According to HSE06-D3(BJ)//r²SCAN+rVV10, the reaction Sn* + F* + Htfac(g) → Sn(tfac)* + HF(g) (tfac = trifluoroacetylacetonate) at a top Sn atom (originally bonded to 6 F) on (001) surface of SnF4 (periodic surface cell, 1.65 nm² in area) (remark: not checked against measurements) has a reaction energy of the ligand's uptake of -0.18 eV.
At the DFT (r2SCAN) level, a Zn atom (bonded to 4 O; 3.49 Å from the defect) at an O vacancy holding one H (charge +1; as H on metal; the missing O was bonded to 2 Ga and 2 Zn; nearest metals Ga at 1.8 Å, Ga at 1.9 Å, Zn at 2.5 Å, Zn at 2.7 Å and Zn at 3.3 Å) in amorphous In-Ga-Zn oxide (In:Ga:Zn = 1:1:4) (remark: not checked against measurements; a learned potential made the glass; includes a lasting rearrangement of the glass; without the cell's charged background, about 0.2 eV higher per unit of positive charge; with the core hole its sign may differ) shows an initial-state Zn 1s binding-energy shift (relative to its element's mean in the defect-free film) of 0.17 eV and an initial-state Zn 1s binding-energy shift (relative to the same atom without the defect) of -0.01 eV.
According to hybrid DFT (HSE06), the Ir(W) defect in WO3 (P21/c, monoclinic) (remark: a further charge may be stable) has a lowest stable charge of -3 e.
At the rev-vdW-DF2//r²SCAN+rVV10 level, SiH2Cl2 on hydroxylated α-Al2O3(0001) (5.1 terminal OH, 5.1 bridging OH per nm²) (intact molecule, surface coverage 0.73 nm^-2) (remark: not checked against measurements; at best metastable, as a reacted form is lower in r2SCAN+rVV10) shows an adsorption energy (negative if bound) of -0.43 eV.
At the r²SCAN+rVV10 level, germanium dangling bond with two Ge neighbors and one O neighbor, near the interface between Ge(001) and HfO2 (0.4 Å into the Ge from interface 2, the lower (001) face of Ge against HfO2, total charge 0, reaction: Ge• + H2O → Ge-OH + H) (remark: one path at one site in one model; the start was held apart, and is no minimum; the released atom ends up bonded, not free; may include a change elsewhere in the stack; the path dips below its start; not checked against measurements) shows a reaction energy (final less initial state) of 0.55 eV.
At the PBEsol with a finer k-mesh on r²SCAN+rVV10 geometries level, a shorted capacitor of wurtzite Al0.67Sc0.33N (0001) between Ti-ended TiN(111) electrodes (8 cation planes thick, ordered alloy with zigzag chains of the rarer cation, rock-salt TiN strained to fit the film, abrupt single-domain model, with Pt in place of the metal of the electrode's first plane at its top interface) (remark: not checked against measurements; the electrode is strained by up to 5.6%; an electrode reconstructed) shows an energy difference between the polarities (polarized up minus down) of -1.95 J/m².
At the harmonic transition-state theory on RPBE//rev-vdW-DF2 level, the reaction Ru(acac)2(CO)2* → Ru(acac)2(CO)* + CO* on Ru(0001) precovered with 4.4 C2H5 per nm² (1.59 nm² cell, acac: acetylacetonate) (remark: the layer rearranges into a higher form than its reference, and a lower one may exist; the search may have missed a lower arrangement of the layer; any barrier to entering the layer is left out; may be too fast, as any rise to the separated fragments isn't counted) shows a log10 of the reaction probability per collision from the gas (300 °C, if the layer doesn't block it) of -43.4.
According to DD-r²SCAN, C on O's site next to La on Hf's site in monoclinic HfO2 (P21/c) (in its lowest form at each charge) (remark: its two charges lie on unlike sites or axes; not checked against measurements) has a transition level above valence band (-1/-2) of 4.02 eV, a pressure coefficient of the transition level's height above the valence band (-1/-2) of 28 meV/GPa and a pressure coefficient of the transition level's depth below the conduction band (-1/-2) of -20 meV/GPa.
At the DFT (r2SCAN) level, a vanadium substitutional on Si paired with the F interstitial in 4H-SiC (P63mc, hexagonal) (ground-state structure at each charge state q) (remark: not checked against measurements) shows a transition level above valence band (-1/-2) of 2.11 eV, a pressure coefficient of the transition level's height above the valence band (-1/-2) of 13 meV/GPa and a pressure coefficient of the transition level's depth below the conduction band (-1/-2) of -11 meV/GPa.
At the DD-PBE0 on r²SCAN geometries level, an excess Rh atom in non-crystalline La2Si2O7 (E_F − E_VBM = E_g/2) (remark: not checked against measurements; a learned potential made the glass) shows a most stable charge state of 1 e.
According to HISS, copper on the gallium site with added hydrogen near the interface of a-SiO2 on a-InGaZnO4 (at a depth of 2.8 Å in amorphous InGaZnO4 from interface 1) (remark: one site in one model; the glass itself may hold the carrier; involves a charge at which the stack's own anions bond to each other; a broken-symmetry spin state; not checked against measurements) has a transition level above valence band of amorphous InGaZnO4 (+3/+2) of 0.40 eV.
At the ωB97X-D3(BJ) level, the homogeneous gas-phase protolytic reaction between Al(CH3)2I and HI producing Al(CH3)I2 and CH4 shows a Al-C distance (reacting bond in the first reactant) of 1.94 Å, a Al-C Mayer bond order (reacting bond in the first reactant) of 1.11, a Hirshfeld charge on the Al in the first reactant of 0.53 e, a H-I distance (reacting bond in the second reactant) of 1.61 Å and a H-I Mayer bond order (reacting bond in the second reactant) of 0.99.
According to r²SCAN ΔSCF on r²SCAN+rVV10 geometries, a C atom (in CHO2; bonded to H and 2 O) of reacted HCOOH (split into CHO2 (on Zn) and H (on O)) on clean wurtzite ZnO(10-10) (surface coverage 0.75 nm⁻²) (remark: not checked against measurements; other products may be lower) has an initial-state part of the C 1s shift (relative to C bonded to H and 2 O in gaseous HCOOH) of 0.05 eV.
At the binary-encounter-Bethe (BEB) theory on G0W0 levels//ωB97X-D3(BJ) level, gaseous RuI(CO)2 (name: dicarbonyliodoruthenium) (remark: not checked against measurements) shows a total electron-impact ionization cross section at 70 eV of 17.0 Å², a total electron-impact ionization cross section at 100 eV of 16.5 Å², a total electron-impact ionization cross section at 200 eV of 13.2 Å², a total electron-impact ionization cross section at 500 eV of 7.87 Å² and a total electron-impact ionization cross section at 1000 eV of 4.80 Å².
According to DFT-PBEsol, Al3Sc (Pm-3m, cubic) (L1_2, 2 GPa constant triaxial tension, additional tensile load along [100], other stress components relaxed, stress and strain referenced to the state under hydrostatic tension) (remark: past the first instability in r2SCAN) has a true tensile stress (at 12.5% tensile strain) of 12.8 GPa, a true tensile stress (at 15% tensile strain) of 13.5 GPa, a true tensile stress (at 17.5% tensile strain) of 14.3 GPa, a true tensile stress (at 20% tensile strain) of 15.1 GPa, a true tensile stress (at 22.5% tensile strain) of 15.8 GPa and a true tensile stress (at 25% tensile strain) of 16.2 GPa.
According to r²SCAN+rVV10, a loss peak (mostly the free O-H stretch of hydrogen-bonded OH2 bonded to Mg) in the infrared difference spectrum (after less before, reacting groups only, field normal to the surface, 20 cm-1 line width) of the step Mg-O-H* + Hf(NMe2)4 → Mg-O-Hf(NMe2)3* + HNMe2 (earlier: MgCp2 binds at O-H and loses Cp as CpH, then H2O replaces the grafted group's Cp with OH, releasing CpH) on α-cristobalite SiO2(101) with 4.9 single silanols per nm² (1.6 nm² cell) (remark: such values missed their lab check in r2SCAN+rVV10; other bonds also changed, which the equation doesn't show; the product may have lower forms) has a harmonic wavenumber of 3831 cm-1.
At the hybrid DFT (HSE06) level, the Mn(Si) defect in sinoite (Si2N2O) (0 charge state, S = 3/2, symmetry close to C1) shows a net spin on all the Mn atoms of 2.85 electrons, a net spin on all the N atoms of 0.00 electrons, a net spin on all the O atoms of 0.09 electrons and a net spin on all the Si atoms of 0.06 electrons.
According to one-shot HSE06 on r²SCAN+rVV10 orbitals and geometries, a free-standing (111) film of 6 cation layers cut from monoclinic (P21/c) ZrO2 (bare, doped with 1 Al for Zr and 1 interstitial H per 49 Å² cell, dopants in the outermost cation layer) (remark: the same calculation in r2SCAN+rVV10 missed its lab check; includes a lasting rearrangement of the host) has a segregation energy from the film's middle (negative if favorable) of -1.104 eV per Al.
According to RPBE on rescaled r²SCAN geometries, the N(i) defect in RuO2 (P42/mnm, tetragonal) (lowest-energy site, kick-out configuration with N on the O site, N coordinated by 1 O, host O displaced from lattice sites, N from NH3 releasing H2) (remark: not checked against measurements; run without spin, though r2SCAN would give the crystal moments) has a solution energy (without zero-point energy) of 4.97 eV and a solution energy (with zero-point energy from r2SCAN) of 4.57 eV.
At the transition-state theory on rev-vdW-DF2//r²SCAN+rVV10 level, the etch step PF3(g) → F (on 1 Si) + PF2 (on 1 Si), with the surface's Si-Si and Si-Si parted, and Si-Si formed (PF3 breaking its P-F bond) on non-passivated silicon(111)-(2×2) bearing adatoms and rest atoms (periodic surface cell, 1.54 nm² in area) (remark: not checked against measurements; a lower path may exist) shows a log10 of the rate of crossing the barrier in s⁻¹ (from the gas at 1 Torr, per free site, 25 °C) of -8.1, a log10 of the rate of crossing the barrier in s⁻¹ (from the gas at 1 Torr, per free site, 250 °C) of -3.8, a log10 of the rate of crossing the barrier in s⁻¹ (from the gas at 1 Torr, per free site, 600 °C) of -1.4, a log10 of the rate constant of crossing the barrier in s⁻¹ (from the adsorbed state, 25 °C) of -2.1, a log10 of the rate constant of crossing the barrier in s⁻¹ (from the adsorbed state, 250 °C) of 4.0 and a log10 of the rate constant of crossing the barrier in s⁻¹ (from the adsorbed state, 600 °C) of 7.2.
At the rev-vdW-DF2 level, niobium cluster (n = 5) on a bare GaN(10-10) substrate (unreacted with the surface) (remark: the same calculation in r2SCAN+rVV10 missed its lab check; a larger cell may hold a lower, longer shape) shows an energy of the heaped or upright form less the flat-lying form of 0.79 eV.
According to PBEsol on r²SCAN geometries, dissolved Y in Mo2C (Pbcn) (rich limits set by the pure elements or spontaneous vacancies, ignoring other compounds) (remark: the same calculation in r2SCAN missed its lab check) has an equilibrium activation energy of diffusion by Mo vacancies, from its most stable site (Mo-rich) of 5.45 eV and an equilibrium activation energy of diffusion by Mo vacancies, from its most stable site (C-rich) of 5.14 eV.
According to LAK on r²SCAN geometries, an O atom (bonded to 1 In and 2 Ga; 3.31 Å from the defect) at an O vacancy holding one H (charge +1; as H on metal; the missing O was bonded to 1 In and 2 Ga; nearest metals Ga at 1.7 Å, In at 2.2 Å, Ga at 2.8 Å, Ga at 3.0 Å and Ga at 3.3 Å) in amorphous oxide of In and Ga in the atomic ratio 1:5 (remark: such values missed their lab check; a learned potential made the glass; includes a lasting rearrangement of the glass; the sign means little, as η is near 1) has a quadrupole coupling C_Q of ¹⁷O of 4.81 MHz.
At the r²SCAN ΔSCF on r²SCAN+rVV10 geometries level, a Ga atom (bonded to 3 Cl, and to Rh of the surface) of intact adsorbed GaCl3 on bare Rh(111) (coverage 1.01 per nm²) (remark: its lab check passed, but had no case like this; its calibration, in a metal, may not carry over; at best metastable, as a reacted form is lower) shows a core-level Ga 2p3/2 binding energy (from the Fermi level, calibrated to one measured line) of 1116.77 eV.
According to RPBE-D3//r²SCAN+rVV10, WF6 adsorbed on bare monoclinic ZrO2(001) (coverage 0.93 per nm², reacted: split into WOF4 (with O from the surface, on O and Zr) and 2 × F (on Zr), 2 W-F bonds opened) (remark: not checked against measurements; the surface is metastable, as it has a lower form; other products may be lower) has a reactive adsorption energy from the gas (negative if exothermic) of -4.21 eV.
According to DFT (r2SCAN), a Zn atom (bonded to 4 O; 3.99 Å from the defect) at an O vacancy holding one H (charge +1; as H on metal; the missing O was bonded to 1 In and 2 Ga; nearest metals Ga at 2.0 Å, In at 2.1 Å, Ga at 2.2 Å, Ga at 3.1 Å and In at 3.6 Å) in amorphous In-Ga-Zn oxide (In:Ga:Zn = 1:4:1) (remark: such values missed their lab check; a learned potential made the glass) has a quadrupole coupling C_Q of ⁶⁷Zn of 18.2 MHz and a field-gradient asymmetry η of 0.39.
According to r²SCAN+rVV10, the reaction Ge-S + HCl → Ge-Cl + H-S of one molecule with one Ge-S bond in vitreous GeS2 (once the molecule has reacted with one 2.34 Å bond between the attacked Ge (bonded to 2 S) and the leaving S (bonded to 2 Ge, bond angle 83°), selected for its low transition state) (remark: a learned potential made the glass) has a distance from the attacked Ge to the leaving S of 2.89 Å, a distance from the attacked Ge to the molecule's Cl of 2.22 Å, a distance from the molecule's Cl to the transferred H of 3.38 Å and a distance from the leaving S to the transferred H of 1.36 Å.
At the hybrid DFT (HSE06) level, an O vacancy near the interface of SiO2 on Si0.5Ge0.5(001) strained to Si (0.9 Å into the Si0.5Ge0.5 from interface 1, total charge 0, reaction: Si-Si + H2O → Si-OH + H-Si) (remark: one path at one site in one model; the bonds that change differ from those named; the reactants have a lower arrangement; not checked against measurements) shows an energy of the initial state relative to the neutral site alone and H2O in the gas of 0.11 eV.
According to harmonic transition-state theory on optB88-vdW//rev-vdW-DF2, the dissociation HfI* → Hf* + I* on Hf/N-terminated HfN(100) (remark: the same calculation in rev-vdW-DF2 missed its lab check on barriers) has a log10 of the forward rate constant in s⁻¹ (200 °C) of 7.8, a log10 of the forward rate constant in s⁻¹ (300 °C) of 8.6, a log10 of the forward rate constant in s⁻¹ (400 °C) of 9.1 and a log10 of the backward rate constant in s⁻¹ (300 °C, per site at unit coverages) of 12.4.
According to DFT (r2SCAN), Au migration by the interstitial mechanism in hexagonal La2O3 (P-3m1) (path: the lowest for long-range travel within one plane, charge +1) (remark: a rival form or path lies close; not checked against measurements) has a migration volume (positive if pressure raises the barrier) of -5.8 Å³, a slope of the migration barrier with tensile biaxial strain in the (001) plane of 17 meV/%, a slope of the migration barrier with tensile strain under uniaxial stress along [100] (minimum over orientations) of -11 meV/% and a slope of the migration barrier with tensile strain under uniaxial stress along [100] (maximum over orientations) of 31 meV/%.
According to r²SCAN ΔSCF on r²SCAN+rVV10 geometries, a C atom (in C4F2; bonded to 2 C, and to 3 Ta of the surface) of reacted hexafluorobutadiene (split into 4 × F (on Ta) and C4F2 (on Ta)) on clean Ta(110) surface (surface coverage 0.81 nm⁻²) (remark: not checked against measurements; other products may be lower) has a core-level C 1s binding-energy shift (relative to C bonded to 2 C and F in gaseous C4F6, after adding the adsorbate-free surface's work function) of -5.53 eV, an initial-state part of the C 1s shift (relative to C bonded to 2 C and F in gaseous C4F6, after adding the adsorbate-free surface's work function) of -1.79 eV and a final-state (screening) part of the C 1s shift (relative to C bonded to 2 C and F in gaseous C4F6, after adding the adsorbate-free surface's work function) of -3.74 eV.
According to PBEsol ΔSCF on r²SCAN+rVV10 geometries, a C atom (in C2H6N; bonded to 3 H and N; one of 2 alike) of reacted Ta(NMe2)5 (split into C8H24N4Ta (on Al and N) and C2H6N (on Al)) on bare AlN (10-10) substrate (surface coverage 0.59 nm⁻²) (remark: not checked against measurements; other products may be lower) has a core-level C 1s binding-energy shift (relative to C bonded to 3 H and N in gaseous Ta(NMe2)5) of -0.54 eV.